DFT results

Al5InSbAs5 [Cm] was studied in DFT (PBEsol), where its cell volume per atom equals 25.3 Å³/atom.
Zr2Ti2BiSb [I4mm] was studied in vdW-DF3-opt1, where its electronic DOS in a window of about ±0.2 eV centered on the Fermi energy equals 0.656 states/eV per atom.
InAlPAs [Pmm2] (+2% biaxial strain in the (001) plane) was studied in DFT (r2SCAN), where its frequency of the lowest Γ-point optical mode (negative values denote imaginary frequencies) equals 88.27 1/cm, its mean κ_lat (T = 300 K) equals 29.64 W m⁻¹ K⁻¹ and its Tr(κ_L)/3 at 300 K with zero isotopic mass variance equals 29.73 W m⁻¹ K⁻¹.
Rb4AuI3 [Cmmm] (at 2 GPa) was studied in CAM-B3LYP, where its theoretical electronic band gap equals 6.64 eV.
SrZrAs2O8 [C2/m] (at 8 GPa) was studied in DFT (PBEsol), where its cell volume per atom equals 12.9 Å³/atom.
SrNi2As2 [I4/mmm] (+3% biaxial strain in the (100) plane, other dimensions held) was studied in HSE12s (remark: without LO-TO splitting), where its highest Γ-point phonon frequency equals 233 1/cm.
AgZn2Ga [R3m] was studied in optB88-vdW (remark: doubtful: it includes the strain energy of another functional's geometry), where its ΔE_f equals 0.02 eV per atom.
Within hybrid DFT (HSE06), LiAlSi2O6 [C222] is found to have a theoretical direct gap E_g,dir of 7.195 eV.